| compound | space group | system | theory | result | experimental value |
|---|---|---|---|---|---|
| Nb$_2$O$_5$ | No. 55 | uniaxial [010] strain of +1% | WC | calculated bandgap 2.5 eV | Nb2O5 (phase not stated): band gap 3.4 eV (n-type) |
| BaSrZr$_2$O$_6$ | No. 38 | - | LDA | average electron effective mass 0.50 m_e | - |